Computed values

formula & space group & case & theory & result & measured \\
\hline
rhombohedral AlBAsSb & R3m & - & PBE+D3(BJ) & hole eff. mass (directional harmonic avg.) 0.220 m0; VRH shear modulus G 55.81 GPa; E$_{Hill}$ 135.7 GPa; C$_{11}$ 160.8 GPa; C$_{12}$ 37.23 GPa & - \\
YLuO3 & P3m1 & -3% biaxial strain in the (0001) plane & LAK & hole eff. mass (directional harmonic avg.) 0.961 m0; total energy per atom referenced to zero strain 25.40 meV per atom; avg. in-plane stress (+ = tension) -10.28 GPa & - \\
hexagonal lead selenide (PbSe) & P6$_{3}$/mmc & - & GGA-PBEsol & hole eff. mass (directional harmonic avg.) 0.249 m0 & PbSe (Fm-3m): hole mass 0.34 m_e (300 K) \\
ilmenite-type ZnSnO3 & R-3 & +1% biaxial strain in the (0001) plane & LDA & hole eff. mass (directional harmonic avg.) 2.842 m0 & - \\